Calculated properties

Al adsorbed on free-standing monolayer 1T-SnS₂; HSE06 (remark: depends on the cell's size; the adatom has sunk in, nearly as a split interstitial; the same atoms are lower as another defect; not checked against measurements); binding energy of the free neutral atom to the sheet (positive if bound) 3.26 eV
Au adatom on freestanding 1L-WSe₂ (2H, biaxial strain ε = +4%); HSE06 (remark: not checked against measurements); binding energy of the free neutral atom to the sheet (positive if bound) 0.44 eV
adatom of Ni on the Se face of free-standing Janus 2H-WSSe monolayer; r2SCAN+rVV10 (remark: not checked against measurements); binding energy of the free neutral atom to the sheet (positive if bound) 2.49 eV
Pt_ad on free-standing monolayer PdSe₂ (pentagonal); r2SCAN+rVV10 (remark: the same atoms are lower as another defect; depends on the cell's size; not checked against measurements); binding energy of the free neutral atom to the sheet (positive if bound) 4.16 eV
copper interstitial embedded in the layer of an unsupported 2H-MoSe₂ monolayer; HSE06 (remark: the same atoms are lower as another defect; not checked against measurements); binding energy of the free neutral atom to the sheet (positive if bound) -1.87 eV
intralayer H interstitial in free-standing monolayer GaS; HSE06 (remark: not checked against measurements); binding energy of the free neutral atom to the sheet (positive if bound) 0.58 eV
one Al adatom on unsupported puckered single-layer GeSe; HSE06 (remark: the same atoms are lower as another defect; not checked against measurements); binding energy of the free neutral atom to the sheet (positive if bound) 1.80 eV